r2SCAN+rVV10 + harmonic transition-state theory on rescaled r2SCAN geometries and vibrations predicts that interstitial O diffusion in hexagonal tantalum disilicide (space group P6_222) (along the fastest axis, parallel to the (001) plane, H2O and H2 partial pressures of 1 bar each, dilute-solution approximation, compound formation neglected) (remark: not checked against measurements; reaching this path from the most stable site may cost more) has a base-10 logarithm of the permeability in atoms per meter per second at 100 °C of -15.4, a base-10 logarithm of the permeability in atoms per meter per second at 400 °C of 0.4 and a base-10 logarithm of the permeability in atoms per meter per second at 800 °C of 7.8.

r2SCAN + harmonic transition-state theory predicts that interstitial C diffusion in hexagonal dipalladium silicide (space group P-62m) (along the [001] axis of most rapid transport, exposed to CH4 and H2 at 1 bar each, treated as a dilute solid solution with no compound precipitation) (remark: not checked against measurements; one saddle of the network is mostly a move of host atoms, with an assumed prefactor; one hop wasn't confirmed by a DFT saddle, so a barrier may be higher) has a base-10 logarithm of the permeability in atoms per meter per second at 100 °C of -37.1, a base-10 logarithm of the permeability in atoms per meter per second at 400 °C of -8.4 and a base-10 logarithm of the permeability in atoms per meter per second at 800 °C of 5.2.

r2SCAN + harmonic transition-state theory gives interstitial C diffusion in cubic trimolybdenum silicide (space group Pm-3n) (in 1 bar CH4 + 1 bar H2, dilute limit assumed, compound phases excluded) (remark: not checked against measurements) a base-10 logarithm of the permeability in atoms per meter per second at 100 °C of -38.3, a base-10 logarithm of the permeability in atoms per meter per second at 400 °C of -8.7 and a base-10 logarithm of the permeability in atoms per meter per second at 800 °C of 5.2.

r2SCAN+rVV10 + harmonic transition-state theory on rescaled r2SCAN geometries and vibrations predicts that interstitial Cl diffusion in cubic hafnium monocarbide (space group Fm-3m) (Cl_C at rest (C ejected), p(HCl) = p(H2) = 1 bar, infinite dilution, compound formation suppressed) (remark: not checked against measurements; a lower path may have been missed) has a base-10 logarithm of the permeability in atoms per meter per second at 100 °C of -124.2, a base-10 logarithm of the permeability in atoms per meter per second at 400 °C of -61.4 and a base-10 logarithm of the permeability in atoms per meter per second at 800 °C of -32.1.